{"compound": "W2MoO9", "space_group": "P4/mmm", "method": "MACE-MPA-0 (machine-learned potential)", "lowest ω_opt(Γ) (< 0 if imaginary) [cm-1]": -222.9}
{"compound": "tetragonal SrSnO3", "space_group": "I4/mcm", "method": "PBE", "lowest ω_opt(Γ) (< 0 if imaginary) [cm-1]": -89.92}